DFT results

According to r²SCAN, Ca1 Li1 N1 [P4_2/mmc] has a quadrupole resonance frequency of ⁷Li of 0.378 MHz and a quadrupole coupling of ⁷Li of 0.754 MHz.